According to DFT (r2SCAN), LiAgAl2Sn2Se8 (Imm2) (+1.5% uniaxial strain along [001]) has a median energy of the optical transitions of 4.681 eV, an energy relative to the unstrained cell of 0.612 meV/atom and a uniaxial stress, positive in tension of 0.571 GPa.

At the PBEsol+DMFT level, Cr1 Hf1 N1 (P4/nmm) (+2% strain applied along the [001] axis) shows a largest lasting moment of a d shell in the paramagnet of 0.354 μB, a largest instantaneous moment of a d shell of 2.023 μB and a mass enhancement of the quasiparticles of 1.392.

At the r2SCAN+rVV10 level, Sr2PtNi3 (R-3m) shows a volume of 17.2 Å³/atom.

At the MACE-MPA-0 (machine-learned potential) level, KBiHfTiO6 (F-43m) shows a volume of 13.0 Å³/atom.

At the LAK level, PtNiSi2 (Pm) (+1.6% biaxial strain in the (001) plane, other dimensions held) shows a density of states within about 0.4 eV of the Fermi level of 0.272 states/eV per atom.

According to hybrid DFT (HSE06), Al1 Cu2 (I4/mmm) (using the Ni₂Al cell parameters) (remark: doubtful) has a bulk modulus of 206 GPa.

At the DFT (PBEsol) level, Hf1 O2 Se2 Zr1 (Pmm2) (at 2 GPa) shows a volume of 19.2 Å³/atom.

At the DFT (r2SCAN) level, In2 S1 Se1 (P2₁/m) (remark: doubtful: it includes the strain energy of another functional's geometry) shows an energy of formation of -0.70 eV/atom.

According to DFT (PBEsol), TiSi4C5 (R3m) (+2% uniaxial strain along [1-100]) has a volume of 11.0 Å³/atom.

According to DFT (r2SCAN), Cu1 I1 O6 Sr1 (P312) has a lattice constant a of 5.144 Å, a lattice constant c of 5.374 Å, a density of 5.043 g/cm³ and a mean distance to the nearest neighbour of 1.964 Å.

At the DFT (r2SCAN) level, In2TeSe (Fmmm) (-0.75% biaxial strain in the (010) plane) shows an energy relative to the unstrained cell of 0.674 meV/atom and a mean in-plane stress, positive in tension of -0.452 GPa.

According to vdW-DF, Co1 Pd5 (P6̄m2) (biaxially strained by +1.6% in the (0001) plane, cell otherwise fixed) has a density of states within about 0.2 eV of the Fermi level of 1.478 states/eV per atom, a spin polarisation near the Fermi level of -37.24 % and a largest spin moment on one atom of 2.004 μB.